Calculated properties

Q: What does r²SCAN give for Bi on Ge's site next to In on Ge's site in diamond-cubic Ge [Fd-3m] (at the measured lattice, charge 0, atom: Ge with 3 Ge at 2.42 to 2.43 Å and 1 In at 2.53 Å, 2.5 Å from the defect)?
A: The ground-state q_Bader(Ge) is -0.13 e and the shift in the QTAIM atomic charge of Ge from its value in the defect-free crystal is -0.13 e.